ScNb2Al4(101) slab (space group I4/mmm), terminated by half a plane of Sc over Nb | DFT-r2SCAN | E_vac − EF: 3.52 eV